Computed values

YSc2In2N5 (Immm) by DFT-PBEsol -> lowest optical phonon at the zone centre (negative if imaginary) 104.4 cm⁻¹
rhombohedral In1 O4 Sc1 Zn1 (R3m, #160) by DFT-r2SCAN (remark: doubtful: it includes the strain energy of another functional's geometry) -> formation energy -2.4 eV per atom
tetragonal Ca1 Co2 P2 (I4/mmm, #139) by SevenNet-l3i5 (machine-learned potential) -> volume 14 Å³ per atom
tetragonal Ag1 Ba1 Ni1 P2 (I-4m2, #119), (100) surface plane, 4.1 Å film by DFT-PBEsol -> mean distance to the nearest neighbour 2.421 Å, distance between the film's outermost nuclei 4.584 Å, shortest distance between two atoms 2.192 Å
orthorhombic Hf1 S3 Sn1 (Pnma, #62), (010) surface plane, 5.5 Å film by DFT (LDA) -> ionization potential 5.9 eV
rhombohedral Al1 In1 Se3 (R32, #155) by DFT-PBE -> lattice constant a 6.755 Å, lattice constant c 18.09 Å, density 5.280 g/cm³, mean distance to the nearest neighbour 2.623 Å, shortest distance between two atoms 2.577 Å
Mn1 Ni3, slab model of the (111) surface, about 8 Å thick by WC -> net magnetic moment 1.3 μB per atom
BiSbSe3 (Pnma) by PET-OMat-S (machine-learned potential) -> formation energy -0.3 eV per atom